Calculated properties

CuBSe2 (C2/m) by DFT (PBEsol) → V/N 17.7 Å³ per atom
InGa₂Sb₃ (C222, no. 21) by r2SCAN meta-GGA → enthalpy of formation -0.22 eV per atom